Simulation summary

According to r2SCAN+D3(BJ), Ba2TiOS3 [Immm] (on the lattice of Ba2HfOS3) (remark: without LO-TO splitting) has a top zone-centre optical mode of 359 cm^-1.

According to r²SCAN, wurtz-stannite CdAg2SiS4 (-2.4% equibiaxial strain in (010)) (remark: without LO-TO splitting) has a top zone-centre optical mode of 527 cm^-1.

At the MACE-MPA-0 (machine-learned potential) level, Li2Mg2AlGaO6 [C2] (remark: without LO-TO splitting) shows a top zone-centre optical mode of 595 cm^-1.

According to GGA-PBEsol, CsAlSe3 [Cc] (+0.8% biaxial strain in the (001) plane) (remark: without LO-TO splitting) has a top zone-centre optical mode of 396 cm^-1.

At the GGA-PBEsol level, AlRu3Ti4 [Pmmm, No. 47] (remark: without LO-TO splitting) shows a top zone-centre optical mode of 413 cm^-1.

At the rVV10 level, tantalum tetrafluoride [I4/mmm, No. 139] (-3% equibiaxial strain in (001)) (remark: without LO-TO splitting) shows a top zone-centre optical mode of 628 cm^-1.

At the HSE level, AuMgBa2 [P4/mmm, No. 123] (remark: without LO-TO splitting) shows a top zone-centre optical mode of 141 cm^-1.

According to optPBE-vdW, CdZnBe2Te4 [Pm, No. 6] (remark: without LO-TO splitting) has a top zone-centre optical mode of 455 cm^-1.

At the PET-MAD-S 1.6 (machine-learned potential) level, CuSrGe [P6_3/mmc, No. 194] (+0.8% equibiaxial strain in (11-20)) (remark: without LO-TO splitting) shows a top zone-centre optical mode of 208 cm^-1.

At the HSE level, Al3RuNb2 [R-3m, No. 166] (remark: without LO-TO splitting) shows a top zone-centre optical mode of 522 cm^-1.

At the r²SCAN level, ordered AlP0.6As0.4 [R3m, No. 160] (+2.4% equibiaxial strain in (0001)) (remark: without LO-TO splitting) shows a top zone-centre optical mode of 461 cm^-1.

According to B1WC, cubic calcium metasilicate perovskite [Pm-3m, No. 221] (remark: without LO-TO splitting) has a top zone-centre optical mode of 759 cm^-1.

According to GGA-PBEsol, sodium nickel oxide [P2_1/c, No. 14] (+1.5% shear deformation between [100] and [010]) (remark: without LO-TO splitting) has a top zone-centre optical mode of 554 cm^-1.

According to LDA, CuZr2Hf [P4/mmm, No. 123] (under biaxial strain of +1.6% in the (001) plane, other dimensions fixed) (remark: without LO-TO splitting) has a top zone-centre optical mode of 175 cm^-1.

At the rVV10 level, AlYI4 [C2/m, No. 12] (remark: without LO-TO splitting) shows a top zone-centre optical mode of 187 cm^-1.

According to PET-MAD-S 1.6 (machine-learned potential), AlLu3C2F4 [Cm, No. 8] (remark: without LO-TO splitting) has a top zone-centre optical mode of 664 cm^-1.